[r2SCAN + SOC] Cu2ZnSnS4 (space group I-42m), holes (remark: The undoped crystal's own electrons and holes change the coefficient by 10 μV/K or more up to 10¹⁹ per cm³ at 600 K and up to 10²⁰ at 900 K, and the second set's often at heavier doping and lower temperature too. Those values, of which some even have their sign reversed, hang on the gap, and on giving electrons and holes the same relaxation time. r2SCAN usually makes a gap too narrow. HSE06 gives these bands a gap of 1.16 eV): highest power factor over relaxation time (with a coefficient of at least 100 microvolt per K, 300 K) = 14 ×10¹⁰ W/(m K² s)